Calculated properties

## gas-phase dissociative ionization e⁻ + Ir(Me-amd)(cod) → Ir(cod) + Me-amd⁺ (rearranged) + 2 e⁻, Me-amd: N,N'-dimethylacetamidinato, cod: 1,5-cyclooctadiene
r2SCAN-D4//ωB97X-D3(BJ) results
remark: not checked against measurements
thermochemical threshold at 0 K: 12.94 eV

## gaseous ZnMe(NMe2)⁻, doublet, anion of: (dimethylamido)(methyl)zinc
ωB97X-D3(BJ) results
remark: the ion is at best metastable
distance between the central Zn atom and a coordinating C atom: 2.032 Å
distance between the zinc and nitrogen atoms: 1.924 Å
θ_C-Zn-N: 123 degrees